First-principles data

We ran HSE06 hybrid DFT on Re(Si) in 4H-SiC (space group P6_3mc) (ground-state configuration in each charge state) (remark: its two charges lie on unlike sites or axes; not checked against measurements) and found that its (+1/0) donor level above the valence band is 1.94 eV, its shift per unit pressure of the (+1/0) defect level measured from the valence band edge, ET − EV is 4 meV/GPa and its rate of change with pressure of EC − ET for the (+1/0) level is -2 meV/GPa.
We ran RPBE on rescaled r²SCAN geometries on a freestanding (101) thin film (t = 0.78 nm) of Ta2Si (space group I4/mcm) (12 atomic planes, both surfaces ending in Ta 0.34 Å above the adjacent Si plane as cut) (remark: this method missed its lab check on elements' work functions) and found that its Φ is 3.91 eV.
When Ge on Zn's site in ZnTe (space group F-43m) (in its lowest form at each charge) is calculated with HSE06 hybrid DFT (remark: not checked against measurements), the Ω_rel at q = 0 is 17.4 Å^3, the rate of change of formation energy with (001) in-plane biaxial tensile strain at charge 0 is -48 meV/% and the ∂E_form/∂ε for [110] uniaxial loading with free lateral relaxation, tensile strain positive, charge 0 is -23 meV/%.
We ran optB88-vdW//rev-vdW-DF2 on the reaction Si3H8* → SiH3SiHSiH3* + H* on Si-terminated TaSi2(10-12) precovered with 15.7 F per nm² (1.53 nm² cell) (remark: the same calculation in rev-vdW-DF2 missed its lab check on clean surfaces' barriers; the layer has a lower arrangement that the search missed; the surface itself rearranges; counts from the reactant's rearranged layer; the top may be too high, as its layer is in a higher form than the reactant's; the search may have missed a lower arrangement of the layer; may include a further rebuilding of the surface; it binds differently on the clean surface) and found that its coverage-induced shift of the transition-state energy from its clean-surface value, both relative to the gas phase is 1.39 eV.